Calculated properties

1. ZrB<sub>2</sub>(11-20) [P6/mmm]/Ag<sub>2</sub>BaGeS<sub>4</sub>(100) [I-42m] stack: r2SCAN+rVV10 (remark: this method failed a lab check: work of separation) work of separation W<sub>sep</sub> 2.00 J/m^2
2. crystalline NbYC2 on amorphous HfSiO4: r²SCAN (remark: a learned potential made the glass; this method failed its lab check) effective metal work function 3.866 eV